Calculations on Fe2Co3Pt3 (P-4m2) with DFT-PBEsol yield a magnetization M of 1.50 μB/atom.